Simulation summary

| crystal | space group | system | theory | remark | result |
|---|---|---|---|---|---|
| BaGe2As2 | P42mc | Te on As's site, in the growth that favours it most | r2SCAN+rVV10 with HSE06 band edges | - | formation energy with the Fermi level at midgap 1.49 eV |
| K₂(OH)Br | P2₁/m, #11 | point defect Oᵢ | r2SCAN with HSE06 band edges | - | (+1/0) CTL above the VBM 0.85 eV; (+1/0) CTL below the CBM 4.32 eV; (0/-1) CTL above the VBM 3.74 eV; (0/-1) CTL below the CBM 1.44 eV; (-1/-2) CTL above the VBM 4.52 eV; (-1/-2) CTL below the CBM 0.65 eV |
| KBi₂CuS₄ | Cmc2₁, #36 | point defect K_Cu, at the chemical potential limit most favorable to the defect | r2SCAN with HSE06 band edges | - | formation energy with the Fermi level at midgap 2.22 eV |
| AlSiO3 | P-31m | N on O's site | r2SCAN with HSE06 band edges | - | zero-phonon line for electron capture in charge state 0 4.55 eV; reorganisation energy λ for electron capture by a centre of charge 0 1.19 eV; average vibrational quantum for electron capture by a centre of charge 0 84 meV; lower bound on the electron–phonon coupling strength (Huang–Rhys S) for electron capture at defect charge 0 14.1; classical electron capture barrier ΔEb (initial charge 0) 2.36 eV; emission peak energy for radiative electron capture in charge state 0 3.35 eV |
| BiMn(AsO₄)₂ | Imm2, #44 | - | r2SCAN | - | formation energy from the elements -1.37 eV per atom |
| Ag₃SnP₇(010) surface | P2₁/m, #11 | a half-occupied layer of AgSnP termination above Ag | r2SCAN | - | average surface stress (fxx + fyy)/2 (positive in tension) 0.1 N/m |
| beta-gallium oxide | C2/m, #12 | Be_Ga–Zn_Ga pair | HSE06 | - | binding energy for Be_Ga⁰ + Zn_Ga⁰ ⇌ (Be_Ga-Zn_Ga)⁰ (positive = bound) 0.74 eV; binding energy for Be_Ga⁰ + Zn_Ga⁻¹ ⇌ (Be_Ga-Zn_Ga)⁻¹ (positive = bound) 0.30 eV; binding energy for Be_Ga⁻¹ + Zn_Ga⁻¹ ⇌ (Be_Ga-Zn_Ga)⁻² (positive = bound) -0.33 eV |
| CaAl2Si2-type BaMg₂As₂ | - | point defect Al_Mg | DD-RSH-CAM | - | (+1/0) CTL above the VBM 1.80 eV; (+1/0) CTL below the CBM 0.03 eV |
| FeB-type EuCu(101) surface | - | Eu termination above Eu and Cu | r2SCAN | - | average surface stress (fxx + fyy)/2 (positive in tension) 0.8 N/m |
| YF₃ (yttrium fluoride) | P-3c1, #165 | small hole polaron | r2SCAN | - | E_trap 1.73 eV; level energy relative to the VBM (E − E_VBM) 4.62 eV; distortion energy E_dist 2.89 eV |
| Ca₄(CN₂)N₂ | Pnma, #62 | small hole polaron | r2SCAN | - | E_trap 0.31 eV; level energy relative to the VBM (E − E_VBM) 0.84 eV; distortion energy E_dist 0.53 eV; hopping barrier 0.09 eV |
| Y₃BiSe₆ | P2₁/m, #11 | point defect V_Y, Wyckoff position 2e (0.34, 0.25, 0.92), at the chemical potential limit most favorable to the defect | r2SCAN+rVV10 with HSE06 band edges | further charges may be stable | defect formation energy ΔHD,q (q = +3, EF = EV) 0.49 eV; defect formation energy ΔHD,q (q = +1, EF = EV) 1.28 eV; defect formation energy ΔHD,q (q = 0, EF = EV) 2.69 eV; defect formation energy ΔHD,q (q = -1, EF = EV) 2.81 eV; defect formation energy ΔHD,q (q = -3, EF = EV) 4.05 eV |
| beta-SnSe | Cmcm | (131) surface, ending in Sn over Se | r2SCAN+rVV10 | - | outward displacement of the outermost Sn atoms relative to the slab centre -0.16 Å |
| La6WO12 | R-3 | Mg on La's site, in the growth that favours it most | r2SCAN with HSE06 band edges | - | formation energy with the Fermi level at midgap 1.16 eV |
| Ba₃Rh(CN)₃(11-20) surface | P6₃/m, #176 | N (out of BaN) termination above Ba, CN, Ba (out of BaN) and BaCN | r2SCAN | - | outward displacement of the outermost N atoms relative to the slab centre 0.00 Å |
| chalcopyrite AgGaS2 | I-42d | Si on Ga's site | r2SCAN with HSE06 band edges | - | (+1/0) CTL above the VBM 2.22 eV; (+1/0) CTL below the CBM 0.03 eV |
| In₄Sn₃O₁₂ | P1, #1 | point defect V_O, Wyck. 1a, frac. coords. 0.57 0.1 0.46 | HSE06 | further charges may be stable | (+2/+1) CTL above the VBM 2.71 eV; (+2/+1) CTL below the CBM 0.04 eV; (+1/0) CTL above the VBM 2.75 eV; (+1/0) CTL below the CBM 0.00 eV |
| Ag2SeO3 | P21/c | interstitial O, in equilibrium with the phases into which the crystal would decompose | r2SCAN with HSE06 band edges | further charges may be stable | defect formation energy ΔHD,q (q = 0, EF = EV) 1.27 eV; defect formation energy ΔHD,q (q = -1, EF = EV) 3.98 eV; defect formation energy ΔHD,q (q = -2, EF = EV) 6.21 eV |
| C40 NbSi2 | P6222 | (10-11) surface, ending in half a plane of Si over Si | r2SCAN | - | outward displacement of the outermost Si atoms relative to the slab centre -0.22 Å |
| Zn5SeS4 | I-4m2 | F on Se's site | r2SCAN with HSE06 band edges | - | (+1/-1) CTL above the VBM 2.15 eV; (+1/-1) CTL below the CBM 0.90 eV |
| Sc₃WO₇(110) surface | C222₁, #20 | a half-occupied layer of O termination above 2 O and 2 Sc and, on the other side, a half-occupied layer of O termination above 2 O, O, Sc₂W₂, O, 2 O, 2 O and 2 O | r2SCAN+U | - | surface energy averaged over both terminations 0.97 J/m2; occupied surface-state level above the bulk VBM 0.48 eV; isotropic part of the mean tensile surface stress 2.1 N/m |
| ordered Cd₀.₅Zn₀.₅O | Pna2₁, #33 | point defect Pr_Cd | HSE06 | 4f levels left out | (+1/0) CTL above the VBM 1.58 eV; (+1/0) CTL below the CBM 0.02 eV |
| Cu7Ag | Pmmm | (011) surface, ending in half a plane of Cu over Cu, Cu, Cu and Ag | r2SCAN | - | average surface stress (fxx + fyy)/2 (positive in tension) 1.6 N/m |
| CuPt-ordered InAs₀.₅P₀.₅ | R3m, #160 | point defect C_As | HSE06 | - | (0/-1) CTL above the VBM 0.02 eV; (0/-1) CTL below the CBM 0.81 eV |